Computed values

r²SCAN run on amorphous indium gallium zinc oxide with an atomic ratio of In:Ga:Zn = 2:1:3, In atom (bonded to 5 O; 2.96 Å from the defect) at an O vacancy with one H 3.7 Å away (charge +1; as H on metal; the missing O was bonded to 3 In and 2 Zn; the metals nearest to the vacant site are Zn at 2.2 Å, In at 2.2 Å, In at 2.3 Å, In at 2.5 Å and Zn at 2.5 Å) (remark: not checked against measurements; a learned potential made the glass; without the cell's charged background, about 0.2 eV higher per unit of positive charge; with the core hole its sign may differ) finished: In 1s binding energy shift in the initial-state approximation, relative to the In mean in the pristine film = 0.17 eV, In 1s binding energy shift without final-state effects, relative to the same atom in the absence of the defect = -0.05 eV
r²SCAN run on amorphous indium gallium zinc oxide with an atomic ratio of In:Ga:Zn = 3:2:1, In atom (neighbours O at 2.11, 2.16, 2.17, 2.23, 2.39 and 2.41 Å; nearest metal Ga at 3.06 Å; 3.08 Å from the defect) at interstitial H (charge +1; as a hydroxyl; nearest metals Ga at 2.5 Å, In at 2.6 Å, In at 2.8 Å, In at 3.1 Å and In at 3.3 Å) (remark: not checked against measurements; a learned potential made the glass; without the cell's charged background, about 0.2 eV higher per unit of positive charge; with the core hole its sign may differ) finished: In 1s binding energy shift in the initial-state approximation, relative to the In mean in the pristine film = 0.70 eV, In 1s binding energy shift without final-state effects, relative to the same atom in the absence of the defect = 0.38 eV
r²SCAN run on amorphous In-Ga mixed oxide with a molar In-to-Ga ratio of 2:1, In atom (with a share of the trapped electrons; neighbours O at 2.05, 2.20, 2.28 and 2.52 Å; nearest metal In at 2.97 Å; 1.61 Å from the defect) at an O vacancy with one H 4.1 Å away (charge -1; as H on metal; the missing O was bonded to 1 In and 2 Ga; the metals nearest to the vacant site are In at 1.6 Å, In at 1.6 Å, In at 2.9 Å, In at 3.2 Å and Ga at 3.5 Å) (remark: not checked against measurements; a learned potential made the glass; metals trap two of the electrons, and in HSE06 such forms are almost never as stable as charge +1; without the cell's charged background, about 0.2 eV higher per unit of positive charge; with the core hole its sign may differ) finished: In 1s binding energy shift in the initial-state approximation, relative to the In mean in the pristine film = 0.35 eV, In 1s binding energy shift without final-state effects, relative to the same atom in the absence of the defect = 0.25 eV
r²SCAN run on amorphous In-Zn mixed oxide with a molar In-to-Zn ratio of 2:1, In atom (bonded to 6 O; to 5 O without the defect; 3.46 Å from the defect) at an O vacancy (charge 0; the missing O was bonded to 1 In and 2 Zn; nearest metals Zn at 1.7 Å, In at 1.8 Å, Zn at 2.4 Å, In at 3.5 Å and In at 3.5 Å) (remark: not checked against measurements; a learned potential made the glass; includes a lasting rearrangement of the glass; with the core hole its sign may differ) finished: In 1s binding energy shift in the initial-state approximation, relative to the In mean in the pristine film = 0.34 eV, In 1s binding energy shift without final-state effects, relative to the same atom in the absence of the defect = -0.08 eV
r²SCAN run on amorphous indium gallium zinc oxide with an atomic ratio of In:Ga:Zn = 2:3:1, In atom (neighbours O at 2.08, 2.11, 2.16, 2.40 and 2.60 Å; H at 1.80 Å; nearest metal Zn at 3.05 Å; 1.8 Å from the defect) at interstitial H (charge -1; as H on metal; nearest metals In at 1.8 Å, Zn at 1.9 Å, Ga at 2.3 Å, In at 2.6 Å and In at 3.5 Å) (remark: not checked against measurements; a learned potential made the glass; usually not the lowest form at this charge; includes a lasting rearrangement of the glass; without the cell's charged background, about 0.2 eV higher per unit of positive charge; with the core hole its sign may differ) finished: In 1s binding energy shift in the initial-state approximation, relative to the In mean in the pristine film = 0.33 eV, In 1s binding energy shift without final-state effects, relative to the same atom in the absence of the defect = 0.13 eV
r²SCAN run on amorphous indium gallium zinc oxide with an atomic ratio of In:Ga:Zn = 3:1:1, In atom (bonded to 6 O; 3.95 Å from the defect) at an O vacancy with one H 2.7 Å away (charge -1; as H on metal; the missing O was bonded to 2 In and 1 Ga; the metals nearest to the vacant site are In at 1.5 Å, Ga at 1.7 Å, In at 2.9 Å, Zn at 3.2 Å and In at 3.3 Å) (remark: not checked against measurements; a learned potential made the glass; metals trap two of the electrons, and in HSE06 such forms are almost never as stable as charge +1; includes a lasting rearrangement of the glass; without the cell's charged background, about 0.2 eV higher per unit of positive charge; with the core hole its sign may differ) finished: In 1s binding energy shift in the initial-state approximation, relative to the In mean in the pristine film = 0.39 eV, In 1s binding energy shift without final-state effects, relative to the same atom in the absence of the defect = -0.06 eV
r²SCAN run on underdense amorphous InGaZnO4 of density 4.75 g/cm³, In atom (bonded to 3 O and 1 H; to 4 O without the defect; 1.87 Å from the defect) at an O vacancy with one H 4.3 Å away (charge +1; as H on metal; the missing O was bonded to 2 In and 1 Ga; the metals nearest to the vacant site are Ga at 1.9 Å, In at 2.4 Å, In at 2.9 Å, Zn at 3.3 Å and Zn at 4.0 Å) (remark: not checked against measurements; a learned potential made the glass; without the cell's charged background, about 0.2 eV higher per unit of positive charge; with the core hole its sign may differ) finished: In 1s binding energy shift in the initial-state approximation, relative to the In mean in the pristine film = 0.83 eV, In 1s binding energy shift without final-state effects, relative to the same atom in the absence of the defect = 0.47 eV
r²SCAN run on amorphous In-Zn mixed oxide with a molar In-to-Zn ratio of 5:1, In atom (bonded to 6 O; 2.34 Å from the defect) at an O vacancy (charge +2; the missing O was bonded to 4 In; nearest metals In at 2.3 Å, In at 2.7 Å, In at 2.7 Å, In at 2.8 Å and In at 3.4 Å) (remark: not checked against measurements; a learned potential made the glass; without the cell's charged background, about 0.2 eV higher per unit of positive charge; with the core hole its sign may differ) finished: In 1s binding energy shift in the initial-state approximation, relative to the In mean in the pristine film = 0.39 eV, In 1s binding energy shift without final-state effects, relative to the same atom in the absence of the defect = -0.18 eV
r²SCAN run on amorphous In-Ga mixed oxide with a molar In-to-Ga ratio of 3:1, In atom (bonded to 6 O; 3.40 Å from the defect) at interstitial H (charge +1; as a hydroxyl; nearest metals Ga at 2.4 Å, In at 2.6 Å, In at 2.7 Å, In at 3.4 Å and In at 3.6 Å) (remark: not checked against measurements; a learned potential made the glass; without the cell's charged background, about 0.2 eV higher per unit of positive charge; with the core hole its sign may differ) finished: In 1s binding energy shift in the initial-state approximation, relative to the In mean in the pristine film = 0.10 eV, In 1s binding energy shift without final-state effects, relative to the same atom in the absence of the defect = 0.06 eV
r²SCAN run on In2O3 in the amorphous phase, In atom (bonded to 5 O; 3.35 Å from the defect) at an O vacancy (charge +2; the missing O was bonded to 3 In; nearest metals In at 2.1 Å, In at 2.2 Å, In at 2.4 Å, In at 2.8 Å and In at 3.3 Å) (remark: not checked against measurements; a learned potential made the glass; without the cell's charged background, about 0.2 eV higher per unit of positive charge; with the core hole its sign may differ) finished: In 1s binding energy shift in the initial-state approximation, relative to the In mean in the pristine film = 0.08 eV, In 1s binding energy shift without final-state effects, relative to the same atom in the absence of the defect = 0.03 eV
r²SCAN run on amorphous In-Ga-Zn oxide (In:Ga:Zn = 2:1:2), In atom (bonded to 6 O; to 5 O without the defect; 2.81 Å from the defect) at an O vacancy holding two H (charge +2; as one H on metal and a hydroxyl; the missing O was bonded to 2 In and 1 Zn; nearest metals In at 1.8 Å, Zn at 2.5 Å, Zn at 2.7 Å, In at 2.8 Å and Zn at 3.2 Å) (remark: not checked against measurements; a learned potential made the glass; the structure isn't a minimum in HSE06; includes a lasting rearrangement of the glass; without the cell's charged background, about 0.2 eV higher per unit of positive charge; with the core hole its sign may differ) finished: In 1s binding energy shift in the initial-state approximation, relative to the In mean in the pristine film = 0.32 eV, In 1s binding energy shift without final-state effects, relative to the same atom in the absence of the defect = 0.01 eV
r²SCAN run on amorphous In-Ga mixed oxide with a molar In-to-Ga ratio of 1:2, In atom (with a share of the trapped electrons; neighbours O at 2.12, 2.15, 2.22 and 2.25 Å; nearest metal Ga at 2.64 Å; 3.7 Å from the defect) at interstitial H (charge -1; as a hydroxyl; nearest metals Ga at 2.4 Å, Ga at 2.5 Å, Ga at 2.8 Å, In at 2.9 Å and In at 3.2 Å) (remark: not checked against measurements; a learned potential made the glass; metals trap two of the electrons, and in HSE06 such forms are almost never as stable as charge +1; includes a lasting rearrangement of the glass; without the cell's charged background, about 0.2 eV higher per unit of positive charge; with the core hole its sign may differ) finished: In 1s binding energy shift in the initial-state approximation, relative to the In mean in the pristine film = -0.05 eV, In 1s binding energy shift without final-state effects, relative to the same atom in the absence of the defect = 0.13 eV